Rb2CuAgHfTe4 (C222) | DFT-PBEsol | polycrystalline P-wave velocity: 2.619 km/s | aggregate shear-wave velocity V_S: 1.483 km/s | Θ_D (elastic): 154.7 K
SiTe (Cmc21), free-standing 2D crystal, 1-layer-thick film | HSE06+D3 | cleavage energy: 0.21 J/m²